DFT results

r²SCAN on r²SCAN+rVV10 geometries run on M-phase (P21/c) ZrO2 (-111) film with 5 layers of metal ions and vacuum on both sides, with 4 H2O taken up on each face per 44 Å² cell (remark: the same calculation in r2SCAN+rVV10 missed its lab check) finished: surface energy (mean of both faces, relative to the crystal and free H2O at 0 K) = -0.4 J/m2, energy change from the bare film (per H2O taken up, negative if favorable) = -1.078 eV
DD-PBE0 on r²SCAN geometries run on La_i in amorphous Si3N4, mean over cells' lowest sites (remark: not checked against measurements; a learned potential made the glass; the guest binds to a flaw of the glass in some cells; a charge between them is left out, as it didn't stay on the guest) finished: transition level above valence band (+3/+1) = 1.89 eV
r²SCAN+rVV10 with HSE06 band edges run on orthorhombic Sb2Se3 (Pnma), Zn on Sb's site, on the 4c site with 6 Se neighbours at a mean 2.95 Å, in the growth that favours it most, with chemical potentials relative to the elements of -1.65 eV for Zn and -0.71 eV for Sb (remark: not checked against measurements) finished: formation energy with Fermi level at valence band top (charge +1) = 0.68 eV, formation energy with Fermi level at valence band top (charge -1) = 1.38 eV, formation energy with Fermi level in mid gap = 0.68 eV
harmonic transition-state theory on r²SCAN+rVV10//rev-vdW-DF2 run on reaction CCO* → CO* + C* on Ir(111) precovered with 3.9 CO per nm², 1.03 nm² cell (remark: the same calculation in rev-vdW-DF2 missed its lab check on clean surfaces' barriers) finished: log10 of the forward rate constant in s⁻¹ (200 °C) = 7.1, log10 of the forward rate constant in s⁻¹ (300 °C) = 8.1, log10 of the forward rate constant in s⁻¹ (400 °C) = 8.8, log10 of the backward rate constant in s⁻¹ (300 °C, per site at unit coverages) = 1.6
harmonic transition-state theory on rev-vdW-DF2 run on the reaction WF2* → WF* + F* on W(110) (remark: this method missed its lab check on barriers) finished: log10 of the forward rate constant in s⁻¹ (200 °C) = 5.8, log10 of the forward rate constant in s⁻¹ (300 °C) = 7.2, log10 of the forward rate constant in s⁻¹ (400 °C) = 8.1, log10 of the backward rate constant in s⁻¹ (300 °C, per site at unit coverages) = 8.3
PBEsol (partly with r²SCAN force constants) + T-matrix and Boltzmann transport run on 4H-silicon carbide, chlorine dopant on a carbon site (Cl_C), 4H polytype, hexagonal (h) C site, charge +3, no free-carrier scattering, averaged over directions (remark: the same calculation in r2SCAN missed its lab check on dopants that give free carriers; the defect's scattering is probably a little low; from a small supercell, whose images affect the defect strongly) finished: threshold defect concentration (lowering the lattice thermal conductivity at 300 K by 10%) = 5.5e+18 cm⁻³, threshold defect concentration (lowering the lattice thermal conductivity at 300 K by 50%) = 1e+20 cm⁻³
a collision-limit estimate on PBE0-D3(BJ) run on gas-phase reaction LaCp2(OEt) → LaCp2 + OEt (remark: not checked against measurements) finished: log10 of an upper bound on the high-pressure rate constant in s⁻¹ (200 °C) = -31.1, log10 of an upper bound on the high-pressure rate constant in s⁻¹ (300 °C) = -22.5, log10 of an upper bound on the high-pressure rate constant in s⁻¹ (400 °C) = -16.4
r²SCAN+rVV10 + harmonic transition-state theory on rescaled r²SCAN geometries and vibrations run on cubic palladium (Fm-3m), migration of the chlorine interstitial (remark: not checked against measurements; run without spin, though r2SCAN would give the crystal moments; most of the impurity would be trapped at vacancies, so a measured diffusivity would be lower) finished: log10 of the diffusivity in m²/s (100 °C) = -11.8, log10 of the diffusivity in m²/s (400 °C) = -9.3, log10 of the diffusivity in m²/s (800 °C) = -8.2, activation energy of diffusion (Arrhenius slope at 400 °C) = 0.41 eV, log10 of the diffusion prefactor D0 in m²/s (400 °C) = -6.3
GGA-PBEsol run on yttrium-doped ZrO2 in the polar Pca2_1 phase, Y on 6.25% of cation sites with compensating V_O on 1.56% of O sites, (111) film at -3% biaxial strain, one quasi-random Zr30Y2O63 cell (remark: not checked against measurements) finished: calculated band gap (counting any defect levels) = 3.3 eV
DFT-LDA run on rock-salt AlN co-doped with 4.17 at.% Mg and 4.17 at.% Si (cation basis), stress-free, one quasi-random Al44Mg2Si2N48 cell (remark: the same calculation in r2SCAN+rVV10 missed its lab check) finished: energy relative to the wurtzite phase = 207.1 meV per formula unit
r²SCAN+rVV10 run on t-phase Hf0.5Zr0.5O2 (space group P42/nmc) with 12.5 cation% Y and 6.25 cation% W, stress-free, one quasi-random Hf13Zr13Y4W2O64 cell (remark: the tetragonal cell is distorted, and is tetragonal only on average) finished: density = 7.957 g/cm³, effective polar phonon frequency = 227 cm-1
ωB97M-V//ωB97X-D3(BJ) run on gaseous GeH2(OSiMe3), name: dihydrido(trimethylsiloxo)germanium (remark: not checked against measurements) finished: adiabatic electron affinity = 2.00 eV
scalar-relativistic r²SCAN run on free pair of neutral scandium and strontium atoms, lowest electronic state found finished: energy of the next electron configuration found above the lowest (1.3 Å apart) = 0.38 eV, energy of the next electron configuration found above the lowest (1.4 Å apart) = 0.65 eV, energy of the next electron configuration found above the lowest (1.5 Å apart) = 0.43 eV, energy of the next electron configuration found above the lowest (1.6 Å apart) = 0.81 eV, energy of the next electron configuration found above the lowest (1.8 Å apart) = 0.40 eV, energy of the next electron configuration found above the lowest (2 Å apart) = 0.09 eV
r²SCAN ΔSCF on HSE06 geometries run on all-amorphous Al2O3-on-SiO2 stack, Al atom (bonded to 1 H at 1.68 Å and 4 O at 1.79 to 1.96 Å; bonded to the added H; 1.6 Å into the amorphous Al2O3 from the interface) at interstitial H (charge -1; 2.2 Å into the amorphous Al2O3 from the interface) in a stack (remark: atoms' shifts narrowly missed their lab check; one small model of the interface; includes a wider rearrangement of the stack; the frozen core made Al's shifts 12% off in test molecules) finished: core-level Al 2p binding-energy shift (relative to the same atom without the defect) = -0.79 eV
r²SCAN+rVV10 on rev-vdW-DF2 geometries run on clean Ta(110) single-crystal surface, ordered monolayer of the carboxylic acid C9H18O2 (R-COOH → RCOO* + ½ H2, R = octyl), 5.21 molecules per nm², 2 per cell (remark: not checked against measurements; a carboxylate has bent over, and binds through its carbon too) finished: reaction energy per molecule (from the uncoated surface and the gas, negative if favourable) = -3.84 eV
r²SCAN on HSE06 geometries run on monoclinic HZO (Pc), hafnium–oxygen divacancy (V_Hf–V_O), polar orthorhombic phase, Hf and Zr in alternate (001) planes, charge -1, spin 1/2, on the O site with 2 Hf and 1 Zr at a mean 2.11 Å, about C1 symmetry, nucleus: O with 2 Zr at 2.04 to 2.15 Å and 1 Hf at 2.07 Å, 2.72 Å from the atom with the most spin (remark: this charge is never the stable one; in a test radical the isotropic part was over 25% off the all-electron value) finished: isotropic ¹⁷O hyperfine coupling a = -4.59 MHz, axial ¹⁷O hyperfine coupling b (A∥ = a + 2b) = -3.52 MHz
HSE06 ΔSCF on r²SCAN+rVV10 geometries run on a-SiO2 (4.1 OH/nm²), C atom (in a molecule with no bond to the surface; bonded to 3 H and Si; one of 3 alike) of intact adsorbed SiMe3(OEt), coverage 0.69 per nm² (remark: its lab check passed, but had no case like this; one small patch, and a learned potential made the glass; the surface is metastable, as it has a lower form) finished: core-level C 1s binding energy (from the vacuum level of the adsorbate-free surface, calibrated to one measured line) = 289.47 eV
HSE06 (relaxed in HSE06) run on H interstitial in amorphous Ga-Zn-O (Ga:Zn = 1:5), mean over sites, Fermi level at the conduction band minimum, against ½H2 (remark: a learned potential made the glass; not checked against measurements) finished: formation energy (charge +1) = -0.46 eV, formation energy (charge -1, counting only the hydride at -1) = 0.54 eV
optB88-vdW//rev-vdW-DF2 run on reaction Rh(C2H4)2(Cp)* → Rh(C2H4)(Cp)* + C2H4* on Rh(111) precovered with 1.9 (Cp) per nm², 1.57 nm² cell (remark: the same calculation in rev-vdW-DF2 missed its lab check on clean surfaces' barriers; only an estimate, as no saddle converged) finished: activation barrier from the adsorbed reactant = 1.00 eV, energy of the transition state less that on the clean surface, both relative to the gas = -0.17 eV
r²SCAN run on amorphous multicomponent oxide with In, Ga and Zn cations in a mole ratio of 1:1:4, O atom (bonded to 2 In and 2 Zn; 3.92 Å from the defect) at an O vacancy holding one H (charge -1; as H on metal; the missing O was bonded to 1 In, 1 Ga and 2 Zn; nearest metals Zn at 1.6 Å, In at 1.6 Å, Zn at 2.1 Å, Zn at 2.4 Å and Ga at 2.9 Å) (remark: not checked against measurements; a learned potential made the glass; it may ionize in a larger cell; metals trap two of the electrons, and in HSE06 such forms are almost never as stable as charge +1; without the cell's charged background, about 0.2 eV higher per unit of positive charge; with the core hole its sign may differ) finished: initial-state O 1s binding-energy shift (relative to its element's mean in the defect-free film) = -0.37 eV, initial-state O 1s binding-energy shift (relative to the same atom without the defect) = -0.01 eV
PBE0-D3(BJ)/SMD//B3LYP-D4 with 12 explicit outer waters run on aqueous-phase conversion of [WO2(O2)(OH)]⁻ to [WO3(O2)]²⁻ with release of H⁺, ligand, in any protonation state: peroxide (remark: the same calculation in ωB97M-V/SMD missed its lab check; the method's mean absolute error on like measurements is 2.2 log units) finished: pKa at 25 °C = 5.4
B3LYP-D4/C-PCM with no outer waters run on Ru(NH3)3(OH)(H2O)2²⁺ (aq), octahedral, doublet finished: shortest bond length from Ru to ammonia = 2.083 Å, longest bond length from Ru to ammonia = 2.124 Å, bond length from Ru to hydroxide = 1.927 Å, shortest bond length from Ru to water = 2.127 Å, longest bond length from Ru to water = 2.159 Å
RPBE ΔSCF on r²SCAN+rVV10 geometries run on bare Cu(111), N atom (bonded to H and 2 C, and to Cu of the surface) of intact adsorbed HNMe2, coverage 1.14 per nm² (remark: not checked against measurements) finished: core-level N 1s binding-energy shift (relative to N bonded to H and 2 C in gaseous HNMe2, after adding the adsorbate-free surface's work function) = -0.34 eV
r²SCAN+rVV10 run on Mn/β-Si3N4(0001) (single adatom, clean surface) (remark: this method missed its lab check on metal adatoms; the surface is metastable, as it has a lower form) finished: adsorption energy from the free atom (negative if bound) = -4.490 eV